Computed values

compound & system & method & remark & desorption energy [eV] \\
\hline
otherwise clean InP(111)A-2×2 & reaction Cl* → Cl(g) (desorption of a radical) at a surface In atom, a neighbouring P bears nothing, 1.80 nm² cell & r2SCAN+rVV10 & not checked against measurements & 2.72 \\
otherwise clean InAs(001)-β2(2×4) & reaction Cl* → Cl(g) (desorption of a radical) at a surface In atom at the trench's edge, a neighbouring As bears nothing, 2.96 nm² cell & r2SCAN+rVV10 & not checked against measurements & 2.81 \\